Simulation summary

DD-r²SCAN run on α-quartz O2Si, Hf–F defect pair (Hf_Si–F_O), net spin 0 μB at charge +1 and 1 μB at charge 0, in a metastable form at charge +1 (remark: it has rearranged away from the named sites; one charge is never the lowest (negative U)) finished: mass-weighted displacement ΔQ between the charge states (+1/0) = 6.67 amu^½ Å, largest displacement of an atom between the charge states (+1/0) = 0.81 Å
HSE06 run on monoclinic ZrO2 (space group P21/c), interstitial O, net spin 0 μB at charge +2 and 1 μB at charge +1 (remark: one charge is never the lowest (negative U)) finished: mass-weighted displacement ΔQ between the charge states (+2/+1) = 4.28 amu^½ Å, largest displacement of an atom between the charge states (+2/+1) = 0.56 Å
HSE06 run on O interstitial near the SiO2/4H-SiC(11-20) interface, 0.8 Å into the amorphous SiO2 from interface 1, bonded to 2 Si at charge +1, bonded to 2 Si at charge -2 (remark: one site in one model; its rebonding leaves an atom further out short of a bond; the defect moves or rebonds away from this site; its depth differs with its charge; this method missed its lab check; includes rebonding) finished: mass-weighted displacement ΔQ between the charge states (0/-1) = 12.2 amu^½ Å
HSE06 run on β-Si3N4 (space group P63/m), vacancy of N next to interstitial H, on the N site with 3 Si neighbours at a mean 1.74 Å, net spin 0 μB at charge -2 and 1 μB at charge -3 finished: mass-weighted displacement ΔQ between the charge states (-2/-3) = 1.86 amu^½ Å, largest displacement of an atom between the charge states (-2/-3) = 0.17 Å
DD-r²SCAN run on 4H-SiC (space group P63mc), O on C's site next to Sc on Si's site, on the hexagonal site of C and the quasi-cubic site of Si, net spin 0 μB at charge +1 and 1 μB at charge 0 finished: mass-weighted displacement ΔQ between the charge states (+1/0) = 2.80 amu^½ Å, largest displacement of an atom between the charge states (+1/0) = 0.51 Å
DD-r²SCAN run on zircon-type HfO4Si, Si on the Hf site (Si_Hf), net spin 1 μB at charge -1 and 0 μB at charge -2 finished: mass-weighted displacement ΔQ between the charge states (-1/-2) = 2.25 amu^½ Å, largest displacement of an atom between the charge states (-1/-2) = 0.18 Å
DD-r²SCAN run on GaN, N–Sc defect pair (N_i–Sc_Ga), net spin 2 μB at charge +1 and 1 μB at charge 0 finished: mass-weighted displacement ΔQ between the charge states (+1/0) = 2.72 amu^½ Å, largest displacement of an atom between the charge states (+1/0) = 0.27 Å
HSE06 run on wurtzite AlN (space group P63mc), Pt on Al's site, net spin 2 μB at charge +1 and 3 μB at charge 0 finished: mass-weighted displacement ΔQ between the charge states (+1/0) = 3.30 amu^½ Å, largest displacement of an atom between the charge states (+1/0) = 0.27 Å
DD-r²SCAN run on Si, N–Ge defect pair (N_i–Ge_Si), net spin 1 μB at charge 0 and 0 μB at charge -1, in a metastable form at charge 0 finished: mass-weighted displacement ΔQ between the charge states (0/-1) = 2.05 amu^½ Å, largest displacement of an atom between the charge states (0/-1) = 0.39 Å
HSE06 run on interstitial O near the interface of ZrO2/SiO2 on Si(001), 1.5 Å into the amorphous SiO2 from interface 3, the second interface of SiO2 with ZrO2, bonded to 1 O + 1 Si at charge 0, bonded to 2 Si at charge -2 (remark: one site in one model; one charge is only metastable; not converged with the cell's size; this method missed its lab check; includes rebonding) finished: mass-weighted displacement ΔQ between the charge states (-1/-2) = 14.5 amu^½ Å
HSE06 run on interstitial O atom in the vicinity of the a-HfO2/a-In2O3 interface, 3.1 Å into the amorphous HfO2 from interface 1, bonded to 3 Hf at charge 0, bonded to 3 Hf at charge -2 (remark: one site in one model; includes a wider rearrangement of the stack; the defect moves or rebonds away from this site; not converged with the cell's size; its depth differs with its charge; this method missed its lab check; includes rebonding) finished: mass-weighted displacement ΔQ between the charge states (0/-2) = 14.9 amu^½ Å
DD-r²SCAN run on HfO4Zr (space group Pc, no. 7), Ti incorporated on the Hf sublattice (Ti_Hf), net spin 0 μB at charge 0 and 1 μB at charge -1 finished: mass-weighted displacement ΔQ between the charge states (0/-1) = 1.96 amu^½ Å, largest displacement of an atom between the charge states (0/-1) = 0.17 Å